{"formula": "RbTmO2", "sg": "R-3m", "xc": "r²SCAN", "remark": "doubtful: the run may have ended in a false, metastable or unconverged electronic or spin state", "electronic density of states near the Fermi level (within about 0.2 eV) [states/eV per atom]": 1.380, "average band velocity magnitude at E_F [10⁵ m/s]": 0.132, "spin polarization near E_F [%]": -100}